First-principles data

We ran WC on RbMgCl3 [Pm-3m] (-1% biaxial strain in the (110) plane) and found that its strain energy per atom is 1.056 meV per atom and its average in-plane stress (tensile positive) is -0.701 GPa.
We ran DFT (r2SCAN) on SnGeSTe [R3m, #160] (biaxially strained by +2.4% in the (0001) plane) and found that its strain energy per atom is 7.521 meV per atom and its average in-plane stress (tensile positive) is 1.870 GPa.
We ran DFT-LDA on zinc blende MgSe (+3% (110) biaxial strain, out-of-plane dimension fixed) and found that its strain energy per atom is 14.71 meV per atom and its average in-plane stress (tensile positive) is 3.114 GPa.
We ran GFN1-xTB (tight binding) on In7N2P4As [R3m] (-2.25% uniaxial strain along [11-20]) and found that its strain energy per atom is 2.343 meV per atom and its uniaxial tensile stress (negative in compression) is -1.342 GPa.
We ran DFT (PBEsol) on In3AlP3As [Amm2] (+2.4% biaxial strain in the (010) plane) and found that its strain energy per atom is 11.54 meV per atom and its average in-plane stress (tensile positive) is 3.059 GPa.
When Ga2TeS [P-3m1, #164] ([1-100]–[0001] shear strain: +6.75%) is calculated with r2SCAN+D3(BJ), the strain energy per atom is 2.731 meV per atom and the shear stress component is 0.097 GPa.
We ran DFT (PBEsol) on ZnHgO2 [C2/c, #15] (-4.5% (001) biaxial strain, out-of-plane dimension fixed) and found that its strain energy per atom is 53.58 meV per atom and its average in-plane stress (tensile positive) is -16.43 GPa.
When RbNa2SbO4 [I-42m] (+1% biaxial strain in the (001) plane) is calculated with r2SCAN+D3(BJ), the strain energy per atom is 1.036 meV per atom and the average in-plane stress (tensile positive) is 0.999 GPa.
We ran DFT (PBEsol) on MgGaAlSeSTe2 [P1, #1] (biaxially strained by +0.5% in the (010) plane) and found that its strain energy per atom is 0.267 meV per atom and its average in-plane stress (tensile positive) is 0.309 GPa.
We ran DFT (PBEsol) on InAl3SbAs3 [P3m1, #156] (biaxially strained by +3% in the (10-10) plane) and found that its strain energy per atom is 17.09 meV per atom and its average in-plane stress (tensile positive) is 3.368 GPa.
When AcSCl [F-43m] (-1% biaxial strain in the (111) plane) is calculated with DFT (r2SCAN), the strain energy per atom is 1.370 meV per atom and the average in-plane stress (tensile positive) is -0.754 GPa.
We ran SCAN+rVV10 on TiSiC2 [R3m] (+1% biaxial strain in the (0001) plane) and found that its strain energy per atom is 2.998 meV per atom and its average in-plane stress (tensile positive) is 4.067 GPa.